{"compound": "PdYSb2", "space_group": "P4/nmm", "method": "SevenNet-l3i5 (machine-learned potential)", "volume [Å³ per atom]": 23.8}
{"compound": "Sn2Si5", "space_group": "R3m", "method": "PET-OMat-S (machine-learned potential)", "volume [Å³ per atom]": 24.5}
{"compound": "Pt5Ni3Si4", "space_group": "I-42m", "system": "42% unlike-species pairs, I-42m ordering", "method": "r2SCAN", "volume [Å³ per atom]": 14.2}
{"compound": "Al8Pt2Rh3Ir3", "space_group": "Fmm2", "system": "43% unlike-species pairs, Fmm2 ordering", "method": "PET-MAD-S 1.6 (machine-learned potential)", "remark": "doubtful: it relaxed to a cell whose proportions differ from the given one's by over 8%", "volume [Å³ per atom]": 13.6}
{"compound": "V5Te8", "space_group": "C2/m", "method": "PET-OMat-S (machine-learned potential)", "volume [Å³ per atom]": 24.8}
{"compound": "ZrVS2Se2", "space_group": "C2/m", "method": "rev-vdW-DF2", "volume [Å³ per atom]": 21.0}
{"compound": "Cu4Pt3Ta3", "space_group": "P3m1", "method": "PBEsol", "volume [Å³ per atom]": 14.7}
{"compound": "L12 Cu3Pt", "system": "(110) plane strained biaxially by +1%", "method": "HSE06", "volume [Å³ per atom]": 13.0}
{"compound": "C6H18F2N2Pd", "space_group": "C2/m", "method": "r2SCAN+rVV10", "volume [Å³ per atom]": 7.5}
{"compound": "Ca2N2S", "space_group": "C2/c", "system": "P = 8 GPa", "method": "PBEsol", "volume [Å³ per atom]": 15.1}
{"compound": "ZrNb2ReS8", "space_group": "P3m1", "method": "GFN1-xTB (tight binding)", "remark": "doubtful: it relaxed to a cell whose proportions differ from the given one's by over 8%", "volume [Å³ per atom]": 18.0}
{"compound": "In5Pd", "space_group": "P4/mmm", "method": "r2SCAN+rVV10", "volume [Å³ per atom]": 24.6}